Calculated properties

## β-gallium(III) oxide
DFT (PBE) results
lattice constant a: 12.47 Å
lattice constant b: 3.088 Å
lattice constant c: 5.883 Å
density: 5.657 g/cm³
mean distance to the nearest neighbour: 1.890 Å
β of the conventional cell: 103.7 °
observed: a = 4.982, c = 13.433 Å (298 K, on the paper's own axes), density 5.88 g/cm³ (beta)

## CrZrN2 in No. 123, (110) surface plane, film thickness 8.8 Å
DFT (PBEsol) results
density of states within about 0.2 eV of the Fermi level: 0.356 states/eV per atom
spin polarisation near the Fermi level: 38.14 %
largest spin moment on one atom: 2.393 μB

## Cu7Au2Zn3 in No. 150
PET-OMAD-S (machine-learned potential) results
formation energy: -0.1 eV/atom

## Zn2GaAl3O8 in No. 166
DFT (PBE) results
remark: doubtful: it includes the strain energy of another functional's geometry
formation energy: -2.4 eV/atom

## IrPd2NiGe2 in No. 115, (001) surface plane, film thickness 19.1 Å
DFT (PBE) results
density of states within about 0.2 eV of the Fermi level: 0.453 states/eV per atom

## Ga2Al2Sb3As in Fmm2
PET-MAD-S 1.6 (machine-learned potential) results
formation energy: -0.3 eV/atom

## InAlPAs in No. 156
r²SCAN+D3(BJ) results
bulk modulus: 74 GPa

## sodium plumbite in No. 19
DFT (PBE) results
remark: doubtful: it includes the strain energy of another functional's geometry
formation energy: -1.3 eV/atom

## Mg5ZnO6 in Cmmm
DFT (PBEsol) results
lattice constant a: 4.221 Å
lattice constant b: 12.67 Å
lattice constant c: 4.221 Å

## phenacite-type germanium(IV) nitride, Al-on-Ge substitution, substituted fraction x = 1/12
DFT (PBE) results
lattice constant a: 8.183 Å
lattice constant c: 3.116 Å
mean distance from the doped site to its 4 nearest neighbours: 1.866 Å
change in volume per atom: 0.252 %

## Si7Ge in No. 215
GFN1-xTB (tight binding) results
volume: 22 Å³/atom

## Cu3Au-type Ni3Mn, (111) surface plane, film thickness 4.0 Å
PW91 results
density of states within about 0.2 eV of the Fermi level: 1.097 states/eV per atom
spin polarisation near the Fermi level: -55.37 %
largest spin moment on one atom: 3.781 μB

## Ni2Al5 in No. 12, neutral Al vacancy (next to 8 Al and 5 Ni), Ni-rich environment, 28 atoms per supercell
PET-OMat-S (machine-learned potential) results
formation energy: 0.4 eV

## WMoN in No. 10, (110) surface plane, film thickness 7.4 Å
DFT (PBE) results
density of states within about 0.2 eV of the Fermi level: 0.653 states/eV per atom

## B20 cobalt monosilicide, Ni-on-Co substitution, substituted fraction x = 1/16
DFT (PBE) results
substitution energy: 0.2 eV

## TiZr3SSe7 in P3m1, Sb substituting for Se (site 5 of 7), 1 in 21
DFT (r2SCAN) results
density of states within about 0.4 eV of the Fermi level: 0.279 states/eV per atom

## C3Si in No. 160, (11-20) surface plane, film thickness 7.1 Å
DFT (PBE) results
surface energy: 2.1 J/m2

## t-zirconium dioxide
DFT (PBE) results
remark: doubtful: it includes the strain energy of another functional's geometry
formation energy: -3.4 eV/atom
observed: ZrO2 (monoclinic, P21/c): formation enthalpy -259 kcal/mol (298 K)

## Ga4AlAs5 in Imm2
PET-OMAD-S (machine-learned potential) results
elastic Debye temperature: 318.4 K

## CdHfCl6 in No. 146
PBE+D3(BJ) results
lowest optical phonon at the zone centre (negative if imaginary): 40.92 cm⁻¹

## 1T-Nb2CS2 in P-3m1, sheet, 1 layer
optB88-vdW results
work function: 5.8 eV

## Sn2S3Se in No. 6, isolated sheet, 3 ML
PBE+D3(BJ) results
hole mass (harmonic mean over directions): 0.486 m_e

## rutile titania in No. 136, (100) surface plane, film thickness 4.6 Å
DFT (PBE) results
electron affinity: 4.7 eV
observed: TiO2 (rutile, P42/mnm): electron affinity 4 eV

## strontium aluminum niobate in No. 123
DFT (PBEsol) results
remark: doubtful
hole mass (harmonic mean over directions): 1.345 m_e

## ZnTe, (10-10) film, about 7 Å thick, with S for the outermost Te
DFT (PBEsol) results
ionization potential: 5.9 eV

## HfSnSi2O8 in No. 119, neutral H interstitial, 36-atom simulation cell
DFT (PBE) results
computed widest gap near the Fermi level: 2.574 eV
computed gap between filled and empty levels: 0.000 eV

## ZrCuSiAs in No. 129, (100) surface plane, film thickness 7.3 Å
DFT (PBEsol) results
mean distance to the nearest neighbour: 2.484 Å
distance between the film's outermost nuclei: 5.966 Å
shortest distance between two atoms: 2.377 Å

## indium(III) phosphide, neutral P antisite on the In site, P-rich environment, 32 atoms per supercell
DFT-LDA results
formation energy: 1.9 eV

## Bi2Sb2STeSe4 in No. 6
HSE06@PBE results
computed band gap: 0.5 eV

## LaErO3 in No. 156
MACE-MPA-0 (machine-learned potential) results
remark: without LO-TO splitting
highest zone-center phonon: 477 cm-1

## Al3In5Ga2As4Sb6 in No. 6
DFT (PBE) results
remark: doubtful: it includes the strain energy of another functional's geometry
formation energy: -0.2 eV/atom

## orthorhombic lanthanum dititanate in No. 36, Y-on-La substitution (12-fold site), substituted fraction x = 1/8
DFT (PBEsol) results
lattice constant a: 3.856 Å
lattice constant b: 25.42 Å
lattice constant c: 5.528 Å
mean distance from the doped site to its 12 nearest neighbours: 2.670 Å
change in volume per atom: -0.942 %